Simulation summary

| Compound | Symmetry | Theory | Result |
|---|---|---|---|
| TlCeP2Se6 | P21/c, #14 | r²SCAN+rVV10 | magnetisation 0.044 T |
| Ta2Nb10InSn3 | Pmmm | r2SCAN | absorption of a small sphere in water (400 to 700 nm) 11 μm²/μm³; absorption of a small sphere in water (700 to 1350 nm) 4.6 μm²/μm³ |
| Pb4Te3S | P4/mmm, #123 | r2SCAN | r2SCAN gap without the coupling 0.41 eV |
| TiV2Rh | F-43m, #216 | r²SCAN with spin–orbit coupling | spin magnetisation 0.16 T |